Calculated properties

ωB97X-D3(BJ) predicts that the gas-phase Sc(C2H5)Br2···Zn(C2H5)2 adduct formed prior to ligand exchange to Sc(C2H5)2Br and Zn(C2H5)Br (singlet) has a Zn-Br internuclear distance for the bond formed in going from reactants to products of 2.76 Å and a Mayer bond order (MBO) of the Zn–Br bond created during the reaction of 0.22.